Simulation summary

Task: estimate the LAK result for Al4As2PSb (space group Cm).
Answer: harmonic mean of the directional hole effective masses 0.278 m_0

Task: estimate the DFT-PBEsol result for a (100) thin film of Ga2O3 (~12 Å thick, outermost Ga replaced by Al).
Answer: valence band maximum below the vacuum level 6.78 eV

Task: estimate the PET-OMAD-S+D3(BJ) (machine-learned potential) result for tetradymite-type Sb2SeTe2 (space group R-3m, no. 166).
Answer: ΔE_f -0.18 eV atom⁻¹

Q: What does DFT-r2SCAN give for Li (space group Im-3m)?
A: The density of states N(E) averaged over approximately E_F ± 0.4 eV is 0.450 states/eV per atom.

Q: What does PET-OMat-S (machine-learned potential) give for a (11-20)-oriented surface of La2CoNi (space group R3m, no. 160) (6.0 Å thick film) (remark: doubtful: the cell's symmetry or starting geometry may have kept it from a lower structure)?
A: The γ_surf is 0.87 J/m^2.

Task: estimate the DFT-PBEsol result for a (110)-oriented surface of vacancy-ordered double perovskite Cs2SnCl6 (3.7 Å thick film).
Answer: mean NN distance 2.668 Å, slab thickness d between the centres of the outermost atoms 3.451 Å and separation of the closest pair of atoms 2.453 Å

Q: What does DFT-PBEsol give for a (010)-oriented surface of MgCuAl2 (space group Cmcm, no. 63) (4.6 Å thick film) (remark: doubtful)?
A: The density of states N(E) averaged over approximately E_F ± 0.2 eV is 0.462 states/eV per atom.

Q: What does PET-OMat-S (machine-learned potential) give for an ultrathin sheet of PdNb2Se3S3?
A: The ΔE_f is -0.76 eV atom⁻¹.